crystal  symmetry  system  functional  remark  result
Sn2Si5Ge7  Imm2, #44  neutral Ge_{Sn} center, 28-atom cell  r2SCAN  -  mean outward shift of the defect site's first shell of neighbours -0.135 Å; largest shift of a host atom 0.160 Å
WVN2  P-3m1  (10-10) surface, 7.3 Å film  WC  doubtful: it includes the strain energy of another functional's geometry  surface energy 2.60 J/m²
ScAlGa2O6  Cm  -  PBEsol  -  volume 10.3 Å³ per atom
pyrite-type PdS2  Pa-3  Te substituting for S, 1 in 16  PET-OMat-S (machine-learned potential)  -  substitution energy 0.26 eV